DFT results

PET-OMAD-S (machine-learned potential) run on Ca₂PtPd₃Si₄ (space group P-4m2, no. 115), Pt_Si⁰ defect (site 1 of 3), 40-atom supercell, referenced to the pure elements finished: E_form = 0.50 eV
r2SCAN+D4 run on Rb₂CaZn₂Se₄ (space group C2/m, no. 12), Znᵢ⁰ defect, 36-atom supercell, referenced to the pure elements (remark: doubtful: it includes the strain energy of another functional's geometry) finished: E_form = 2.07 eV
SevenNet-0+D3(BJ) (machine-learned potential) run on Sn3GeO8 (space group Immm), neutral Li interstitial, 24-atom cell, from the pure elements finished: E_form = -1.05 eV
GGA-PBEsol run on ordered W₂.₅Mo₀.₅Al (space group P-4m2, no. 115), V_Mo⁰ defect, 32-atom supercell, referenced to the pure elements finished: E_form = 3.72 eV
GGA-PBEsol run on Zr₄InGeN₂ (space group P-6m2, no. 187), V_N⁰ defect, 32-atom supercell, referenced to the pure elements finished: E_form = 4.51 eV
r²SCAN run on La3Rh9B2Ge (space group P-3m1), neutral Rh vacancy (10-fold site), 30-atom cell, from the pure elements finished: E_form = 0.22 eV
SevenNet-l3i5 (machine-learned potential) run on TiIrCo₆ (space group P4/mmm, no. 123), Co_Ir⁰ defect, 32-atom supercell, referenced to the pure elements finished: E_form = -0.22 eV
HSE run on ordered In₁.₅Al₁.₅NAs₂ (space group P3m1, no. 156), V_In⁰ defect (next to 4 As), 36-atom supercell, referenced to the pure elements (remark: doubtful: it includes the strain energy of another functional's geometry) finished: E_form = 2.22 eV
rev-vdW-DF2 run on WMo2Te6 (space group P-6m2), neutral Te vacancy (site 2 of 3), 36-atom cell, from the pure elements finished: E_form = 2.79 eV
optPBE-vdW run on AgCuS₆ (space group P-1, no. 2), Ag_Cu⁰ defect, 32-atom supercell, referenced to the pure elements (remark: doubtful: it includes the strain energy of another functional's geometry) finished: E_form = 0.52 eV
rev-vdW-DF2 run on ordered AuBr₀.₅I₀.₅ (space group Cmme, no. 67), I_Br⁰ defect, 32-atom supercell, referenced to the pure elements (remark: doubtful: it includes the strain energy of another functional's geometry) finished: E_form = 0.13 eV
r2SCAN+rVV10 run on RbMgCl3 (space group Pm-3m), neutral Cl vacancy, 40-atom cell, from the pure elements finished: E_form = 4.96 eV
SG4 run on CuAl7 (space group P4/mmm), neutral Cu-on-Al antisite (site 4 of 4), 32-atom cell, Al-rich (remark: doubtful: it includes the strain energy of another functional's geometry) finished: E_form = -0.17 eV
PET-MAD-S 1.6 (machine-learned potential) run on Sn₂Si₆C₅Ge₃ (space group Pm, no. 6), V_Ge⁰ defect (site 3 of 3), 32-atom supercell, referenced to the pure elements finished: E_form = 1.41 eV
HSE run on Sc₃Ni₄P₄ (space group C2/m, no. 12), V_P⁰ defect (6-fold site), 33-atom supercell, referenced to the pure elements (remark: doubtful: it includes the strain energy of another functional's geometry) finished: E_form = 3.66 eV
HSE run on ZnGa₃Al₁₂ (space group P4/mmm, no. 123), V_Al⁰ defect (site 1 of 5), 32-atom supercell, referenced to the pure elements (remark: doubtful: it includes the strain energy of another functional's geometry) finished: E_form = 0.27 eV